{"formula": "Σ21 (4-21)[11-2] symmetric tilt grain boundary in CsCl-type NiAl", "xc": "r²SCAN", "maximum interstitial hole radius (hole center to nearest nucleus) [Å]": 2.06}